When the (110) surface of Ba2Zr3O8 (C2/m) (17.2 Å film) is calculated with SG4, the electron affinity (EA) is 1.15 eV.